Calculated properties

r2SCAN+rVV10 gives an unsupported (010) thin film of β-phase (C2/m) Ga2O3 with a thickness of 7 cation layers (pristine surface, indexed using lattice parameters 12.2, 3.0 and 5.8 Å) (remark: not checked against measurements; it may have no barrier to the lower form; only metastable) an average cation Bader charge in cation layer 1 (counted from the surface with the higher vacuum level) of 1.88 e, an average cation Bader charge in cation layer 2 (counted from the surface with the higher vacuum level) of 1.92 e, an average cation Bader charge in cation layer 3 (counted from the surface with the higher vacuum level) of 1.95 e, an average cation Bader charge in cation layer 4 (counted from the surface with the higher vacuum level) of 1.96 e, an average cation Bader charge in cation layer 5 (counted from the surface with the higher vacuum level) of 1.94 e and an average cation Bader charge in cation layer 6 (counted from the surface with the higher vacuum level) of 1.94 e.

r2SCAN+rVV10 predicts that a free-standing (010) film of 8 cation layers cut from polar orthorhombic (Pca21) Hf0.5Zr0.5O2 (polar axis c, Hf and Zr in alternate planes, with 2 H2O taken up on each face per 27 Å² cell) (remark: not checked against measurements) has an average cation Bader charge in cation layer 1 from the surface (averaged over both surfaces) of 2.68 e, an average cation Bader charge in cation layer 2 from the surface (averaged over both surfaces) of 2.67 e, an average cation Bader charge in cation layer 3 from the surface (averaged over both surfaces) of 2.67 e and an average cation Bader charge in cation layer 4 from the surface (averaged over both surfaces) of 2.67 e.

r2SCAN+rVV10 gives an unsupported 8-cation-layer ZrO2 (110) slab cleaved from the monoclinic P21/c phase (1 O replaced by 2 F apiece on each surface per 39 Å² cell) (remark: not checked against measurements) an average cation Bader charge in cation layer 1 from the surface (averaged over both surfaces) of 2.67 e, an average cation Bader charge in cation layer 2 from the surface (averaged over both surfaces) of 2.68 e, an average cation Bader charge in cation layer 3 from the surface (averaged over both surfaces) of 2.67 e and an average cation Bader charge in cation layer 4 from the surface (averaged over both surfaces) of 2.67 e.

r2SCAN+rVV10 gives an unsupported (011) thin film of polar orthorhombic HfO2 (space group Pmn21) with a thickness of 5 metal-atom layers (hkl for a 3.4 × 5.1 × 3.8 Å cell, 1 × (F⁻ added on the + face, O → F on the − face) per 43 Å² cell) (remark: not checked against measurements; it may have no barrier to the lower form; only metastable) an average net cation charge from Bader analysis in cation layer 1, counted from the face with positive bound charge of 2.66 e, an average net cation charge from Bader analysis in cation layer 2, counted from the face with positive bound charge of 2.66 e, an average net cation charge from Bader analysis in cation layer 3, counted from the face with positive bound charge of 2.66 e, an average net cation charge from Bader analysis in cation layer 4, counted from the face with positive bound charge of 2.66 e and an average net cation charge from Bader analysis in cation layer 5, counted from the face with positive bound charge of 2.65 e.

r2SCAN+rVV10 gives an unsupported ultrathin film of rutile-phase TiO2 (P42/mnm) consisting of 2 cation planes parallel to (110) (before adsorption) (remark: not checked against measurements) an average cation Bader charge in cation layer 1 from the surface (averaged over both surfaces) of 2.30 e.

r2SCAN+rVV10 predicts that a free-standing (-201) film of 2 cation layers cut from θ (C2/m) Al2O3 (indexed on a 11.8 × 2.9 × 5.6 Å cell, bare) (remark: not checked against measurements; the film left that phase as it relaxed, and what it became depends on the search) has an average cation Bader charge in cation layer 1 (counted from the surface with the higher vacuum level) of 2.49 e and an average cation Bader charge in cation layer 2 (counted from the surface with the higher vacuum level) of 2.49 e.

r2SCAN+rVV10 gives a free-standing (210) film of 16 cation layers cut from rock salt (Fm-3m) MgO (2×1 cell, with 4 H2O taken up on each face per 39 Å² cell) (remark: not checked against measurements) an average cation Bader charge in cation layer 1 from the surface (averaged over both surfaces) of 1.68 e, an average cation Bader charge in cation layer 2 from the surface (averaged over both surfaces) of 1.68 e, an average cation Bader charge in cation layer 3 from the surface (averaged over both surfaces) of 1.67 e, an average cation Bader charge in cation layer 4 from the surface (averaged over both surfaces) of 1.67 e, an average cation Bader charge in cation layer 5 from the surface (averaged over both surfaces) of 1.67 e and an average cation Bader charge in cation layer 6 from the surface (averaged over both surfaces) of 1.67 e.